Computed values

Q: What does DFT-PBE give for theta-Fe4Al13 [C2/m]?
A: The longitudinal acoustic velocity (vL) is 7.58 km/s, the shear wave velocity is 4.42 km/s and the θD is 598 K.

Q: What does optB86b-vdW give for rock-salt AgBr [Fm-3m]?
A: The longitudinal acoustic velocity (vL) is 3.04 km/s, the shear wave velocity is 1.24 km/s and the θD is 141 K.
In the lab, it shows a longitudinal speed of sound of 2.9 km/s and a Debye temperature of 144 K.